DFT results

Calculations on MeSH adsorbed on fluorinated monoclinic HfO2(-111), with 18.3 F per nm² (adsorbed without dissociation, 0.76/nm²) with r²SCAN+rVV10 (remark: the surface is metastable, as it has a lower form; a bond of the surface opens) yield a d_min(S_ads-Hf_surf) of 2.92 Å, a maximum change in S–C bond length upon adsorption of 0.003 Å, a maximum change in C–H bond length upon adsorption of -0.002 Å and a maximum change in S–H bond length upon adsorption of 0.001 Å.